## interstitial Cu atom in the vicinity of the a-HfO2/a-InGaZn4O7 interface, on the amorphous InGaZn4O7 side of interface 2 at 1.7 Å, 4 O neighbours in the +3 state and 3 O + 2 Zn in the +1 state
HSE06 results
remark: one site in one model; one charge is only metastable; the glass itself may hold the carrier; includes a wider rearrangement of the stack; the defect moves or rebonds away from this site; its depth differs with its charge
(+2/+1) charge transition level above the VBM of amorphous InGaZn4O7: 2.55 eV
(+2/+1) charge transition level below the CBM of amorphous InGaZn4O7: -0.08 eV
(+2/+1) charge transition level above the VBM of amorphous HfO2: 2.57 eV
(+2/+1) charge transition level below the CBM of amorphous HfO2: 2.98 eV

## N-on-O substitutional defect near the amorphous Al2O3/amorphous InGaZn4O7 heterointerface, within a-InGaZn4O7, 2.2 Å beyond interface 1, first shell of 4 Zn
HISS results
remark: one site in one model; includes a wider rearrangement of the stack; the same calculation in HSE06 missed its lab check
(+5/+4) charge transition level above the VBM of amorphous InGaZn4O7: 1.46 eV
(+4/0) charge transition level above the VBM of amorphous InGaZn4O7: 1.89 eV